Computed values

ordered Ta0.75Nb0.25Au2 (space group Immm, No. 71) was studied in HSE12s, where its computed VBM–CBM gap equals 0.00 eV.
Within hybrid DFT (HSE06), a neutral Ge vacancy (site 3 of 4) in SnSi7Ge8 (space group Amm2) (32-atom cell) is found to have a computed E_LUMO − E_HOMO of 0.000 eV.
Within hybrid DFT (HSE06), the (11-20) surface of Th2N2Se (space group P-3m1, No. 164) (4.0 Å thick film) is found to have a conduction band minimum below the vacuum level of 2.28 eV.
A neutral As vacancy in H2MnAsO5 (space group C2/c, No. 15) (36 atoms/cell) was studied in hybrid DFT (HSE06) (remark: not the ground state; doubtful), where its average outward breathing displacement of the defect's nearest neighbours equals 0.112 Å and its largest atomic shift in the host crystal equals 0.623 Å.
The (1 0 1) surface of Co2NdAs2 (space group I4/mmm, No. 139) (3.7 Å thick film) was studied in DFT-PBEsol, where its surface energy σ equals 1.29 J/m².
Within DFT-PBEsol, the (10-10) surface of Ag3Au2La3 (space group P-62m, No. 189) (6.4 Å thick film) is found to have a surface energy σ of 1.17 J/m².
Within hybrid DFT (HSE06), Se substituting for Te in ordered Mg0.5Cd0.5S0.75Te0.25 (space group P3m1, No. 156) (1 of 4 replaced) is found to have a ΔE_sub of -0.73 eV.
Within DFT (r2SCAN), a neutral Te vacancy (site 2 of 2) in GaY8Sb3Te4 (space group R-3m, No. 166) (32 atoms/cell) is found to have a density of states within about 0.4 eV of the Fermi energy of 0.333 states/eV per atom.